Calculated properties

amorphous oxide with a metal composition of In:Ga:Zn = 2:3:1, O atom (bonded to 2 In, 1 Ga and 1 Zn at 1.98 to 2.21 Å), no defects, quench #8
functional: r2SCAN
remark: such values missed their lab check; a learned potential made the glass
¹⁷O C_Q: -2.70 MHz
quadrupole asymmetry parameter η: 0.20

an extra F atom in amorphous WN, mean over cells, no tunneling
functional: PBEsol + harmonic transition-state theory on rescaled r2SCAN geometries and vibrations
remark: not checked against measurements; a cell of the glass isn't fully settled; the settled glass's own saddles weren't calculated, which makes the barrier unsure; a most stable site has a host atom moved to another place, and a lower one may have been missed; for H in metallic glasses such barriers are mostly above the measured ones; a learned potential made the glass; may be off by several orders of magnitude
decadic logarithm of the 25 °C diffusion constant in m²/s: -53.2
decadic logarithm of the 100 °C diffusion constant in m²/s: -43.9

AlN (aluminium nitride) (No. 186), primary knock-on aluminum atom, wurtzite-type, 192-atom supercell at 0 K, one trajectory, recoil atom 4-fold coordinated by N, launched with 88.7 eV along [-0.73 1 -0.27 -0.28], 43° from head-on with a bonding partner, N atom 3.5 Å along the launch line and 1.0 Å off it
functional: r2SCAN molecular dynamics
PKA kinetic energy at t = 3.13 fs: 82.15 eV
PKA kinetic energy at t = 4.96 fs: 75.71 eV
PKA kinetic energy at t = 7.36 fs: 68.98 eV
PKA kinetic energy at t = 10.92 fs: 48.89 eV
PKA kinetic energy at t = 16.32 fs: 17.19 eV
PKA kinetic energy at t = 24.09 fs: 3.53 eV

clean (111) surface of rhodium, band of the Hf-Cl stretch of Cl bonded to Hf (one mode per cell) at the reacting site after the step HfCl4 → HfCl3* + Cl*, supercell cross-section 1.0 nm²
functional: r2SCAN+rVV10
remark: such values missed their lab check in r2SCAN+rVV10; noisy force constants; the product may have lower forms
harmonic frequency ω: 368 cm^-1

MFM capacitor at V = 0 (film: Pca21 Hf₀.₅Zr₀.₅O₂ (001), both electrodes: TiN (111) with Ti termination), 8 cation monolayers, ordered alloy, rock-salt TiN coherently strained to the film, ideal abrupt single-domain model, polarization with respect to cubic fluorite (Fm-3m), O-deficient top interface with 1/2 O missing per outermost cation, P toward the top interface
functional: spin-polarized r2SCAN+rVV10 on geometries relaxed without spin
remark: the same calculation in HSE06 missed its lab check; the film became distorted at an interface
EC − EF at the interface that the polarisation points away from: 0.93 eV
φBn at the interface where P points from the film into the electrode: 0.45 eV

clean (111) surface of iridium, surface Ir atom (bonded to 9 Ir, and to Cl of the adsorbate; level with the adsorbate-free surface's top heavy atom; one of 5 alike) beside the adsorbed product of the step MoCl5 → MoCl4* + Cl*, at a coverage of 0.98/nm²
functional: r2SCAN on r2SCAN+rVV10 geometries
remark: the product may have lower forms
ground-state q_Bader(Ir): 0.05 e
q_Bader(Ir) with the core hole (hole charge included): -0.11 e
range of initial-state Ir 4f7/2 core-level shifts among like atoms (max − min): 0.13 eV

sapphire (aluminum(III) oxide), C–Ca defect pair (CAl–CaAl), charge -1, spin 1/2, about C1 symmetry, nucleus: Al with 6 O at 1.83 to 1.97 Å, 2.7 Å from the atom with the most spin
functional: r2SCAN on HSE06 geometries
remark: the isotropic part lacks core polarization
²⁷Al isotropic hyperfine coupling constant: 34.2 MHz
²⁷Al dipolar hyperfine coupling b (A∥ = a_iso + 2b): 2.35 MHz

TaBr₅ + (CH₃)₃CNH₂ → Ta((CH₃)₃CNH)Br₄ + HBr (protonolysis, gas phase)
functional: PW6B95-D3(BJ)//ωB97X-D3(BJ)
remark: the same calculation in ωB97M-V missed its lab check on activation energies
activation enthalpy at 298 K relative to the separated reactants on the singlet surface: 30.7 kJ mol⁻¹

HfO₂:(Y,P) in the polar Pca2₁ phase, on 6.25% and 6.25% of cation sites respectively, zero external stress, random alloy modelled by one Hf₂₈Y₂P₂O₆₄ SQS
functional: r2SCAN+rVV10
effective coordination number (ECN) of O: 2.9
average first-shell bond length of O: 2.048 Å

Mg at the (310)[001] Σ5 STGB of bcc W, W-site substitution, solute areal density 1.26 nm⁻²
functional: r2SCAN + Landauer transport
remark: this method missed its lab check on pure metals' clean boundaries; may not be converged
additional specific resistance due to the solute: 0.22 fΩ m²
specific resistance: 1.36 fΩ m²
mean electron reflection probability: 54.1 %
Landauer conductance per unit area: 0.3990 ×10¹⁵ S/m²

AlN:Li,V (12.5 and 12.5 cat%, respectively), layered hexagonal structure with the layers fixed flat, zero external stress, random alloy modelled by one Al₃₆Li₆V₆N₄₈ SQS
functional: r2SCAN+rVV10
effective coordination number (ECN) of N: 4.4
average first-shell bond length of N: 1.934 Å

amorphous Ga-Zn oxide (Ga:Zn = 1:5), O atom (bonded to 4 Zn; 3.18 Å from the defect) at an O vacancy (charge 0; the missing O was bonded to 1 Ga and 2 Zn; nearest metals Zn at 1.6 Å, Zn at 1.6 Å, Ga at 2.4 Å, Zn at 2.7 Å and Zn at 2.8 Å)
functional: r2SCAN
remark: such values missed their lab check; a learned potential made the glass; the sign means little, as η is near 1
¹⁷O C_Q: 2.47 MHz
quadrupole asymmetry parameter η: 0.92